Calculations on Hf2Al (P63/mmc) with rev-vdW-DF2 yield an average volume per atom of 19.8 Å³ per atom. Calculations on In5P2As2Sb (R3m, no. 160) with GFN1-xTB (tight binding) yield an average volume per atom of 28.5 Å³ per atom.